First-principles data

cubic dicalcium stannide [Fm-3m, No. 225], (110) surface, 10.6 Å slab by PBEsol+D3(BJ) => conduction band minimum below the vacuum level 2.16 eV